Calculated properties

HSE06 + spin-orbit coupling gives holes in tetragonal SrSnO3 in I4/mcm a S (300 K, doping 1e+18 cm⁻³) of 741 uV/K, a S (300 K, doping 1e+19 cm⁻³) of 543 uV/K, a S (300 K, doping 1e+20 cm⁻³) of 345 uV/K and a S (300 K, doping 1e+21 cm⁻³) of 155 uV/K.

r²SCAN + spin-orbit coupling predicts that electrons in BaCa2Ti2H14 in I4/mmm has a S (300 K, doping 1e+18 cm⁻³) of -504 uV/K, a S (300 K, doping 1e+19 cm⁻³) of -309 uV/K, a S (300 K, doping 1e+20 cm⁻³) of -133 uV/K and a S (300 K, doping 1e+21 cm⁻³) of -35 uV/K.

r²SCAN + spin-orbit coupling gives conduction-band electrons in ordered AuSe<sub>0.5</sub>S<sub>0.5</sub> in Cm (remark: The undoped crystal's own electrons and holes change the coefficient by 10 μV/K or more up to 10¹⁸ per cm³ at 300 K, up to 10¹⁹ at 600 K and up to 10²⁰ at 900 K, and the second set's often at heavier doping and lower temperature too. Those values hang on the gap, and on giving electrons and holes the same relaxation time. r2SCAN usually makes a gap too narrow. HSE06 gives these bands a gap of 0.55 eV) a S (300 K, doping 1e+18 cm⁻³) of -406 uV/K, a S (300 K, doping 1e+19 cm⁻³) of -247 uV/K, a S (300 K, doping 1e+20 cm⁻³) of -97 uV/K and a S (300 K, doping 1e+21 cm⁻³) of -23 uV/K.

HSE06 + spin-orbit coupling gives holes in ordered ZnTe<sub>0.5</sub>S<sub>0.5</sub> in Cm a S (300 K, doping 1e+18 cm⁻³) of 477 uV/K, a S (300 K, doping 1e+19 cm⁻³) of 288 uV/K, a S (300 K, doping 1e+20 cm⁻³) of 141 uV/K and a S (300 K, doping 1e+21 cm⁻³) of 23 uV/K.